Q: What does GGA-PBEsol give for Hf2Si2SO7 (space group Cm)?
A: The hole mass (harmonic mean over directions) is 1.506 m_e.

Task: estimate the GGA-PBEsol result for ZrAl2CaO6 (space group R32) (pressurized to 1.5 GPa).
Answer: hole mass (harmonic mean over directions) 0.965 m_e